DFT results

When AuNi7 in Fm-3m is calculated with PET-OMat-S (machine-learned potential), the lowest ω_opt(Γ) (< 0 if imaginary) is 98.91 cm^-1.

We ran r²SCAN on Al4GaRhSc in P4/mmm, no. 123 and found that its enthalpy of formation is -0.69 eV per atom.

We ran HSE on Mn3HfP2 in I4mm, no. 107 (in the unit cell of HfTi3P2) and found that its D(E) averaged from about 0.2 eV below to about 0.2 eV above EF is 0.260 states/eV per atom, its near-EF spin polarization is 0.40 % and its maximum site-projected spin moment is 4.137 μB.

We ran MEAM (force field) on Pd3Co in P4/mmm, no. 123 (biaxial ε∥ = -1%, (001) plane) (remark: without LO-TO splitting) and found that its highest optical phonon frequency at Γ is 290 cm^-1.

We ran r²SCAN on ZnAu2Sc in P4/mmm, no. 123 and found that its product of resistivity and electron mean free path in the ab plane is 10.78 10⁻¹⁶ Ω m² and its c-axis resistivity scaling figure of merit (ρ0λ) is 10.40 10⁻¹⁶ Ω m².

When ordered In0.25Al0.75N in Pm, no. 6 (+2% biaxial strain in (010), no Poisson relaxation) is calculated with GGA-PBEsol, the strain-induced change in total energy is 12.12 meV per atom and the average in-plane stress (tensile positive) is 8.143 GPa.

We ran r²SCAN+D3(BJ)-ATM on Zn2LiNaK2Te4 in C222, no. 21 and found that its atomic volume is 29.3 Å³/atom.

We ran HSE on ZnPtLa2N in P4/mmm, no. 123 and found that its atomic volume is 20.7 Å³/atom.

We ran r²SCAN on BaCaOSe in P63mc and found that its atomic volume is 27.6 Å³/atom.

When MgTiRhGa in F-43m is calculated with evGW0@r²SCAN, the theoretical smallest direct gap is 1.576 eV.

We ran optB88-vdW on 1T-TaS2 in P-3m1 (+2.4% uniaxial strain along [11-20]) and found that its D(E) averaged from about 0.2 eV below to about 0.2 eV above EF is 0.567 states/eV per atom, its mean magnitude of the group velocity on the Fermi surface is 4.813 10⁵ m/s, its strain-induced change in total energy is 5.422 meV per atom and its axial stress under uniaxial loading (tensile positive) is 3.479 GPa.

We ran GGA-PBEsol on Cu4AuHf in F-43m, no. 216 and found that its lowest ω_opt(Γ) (< 0 if imaginary) is 102.6 cm^-1.